{"compound": "low-density a-InGaZnO4 model with ρ = 5.24 g·cm⁻³", "system": "O vacancy (charge +1; the missing O was bonded to 2 Ga and 1 Zn; nearest metals Ga at 1.6 Å, Ga at 1.8 Å, Zn at 2.0 Å, Zn at 3.1 Å and Ga at 3.7 Å)", "method": "LAK on r2SCAN geometries", "remark": "not checked against measurements; a learned potential made the glass; this form is never the stable one in HSE06", "root-mean-square width of the entire electron spin resonance spectrum arising from indium, gallium and hydrogen hyperfine interactions [mT]": 42.0, "RMS field spread σB of the whole In, Ga and H EPR hyperfine pattern about its center of gravity (largest single-nucleus contribution excluded) [mT]": 23.5, "normalized participation ratio of the spin density (~170-atom cell)": 0.053}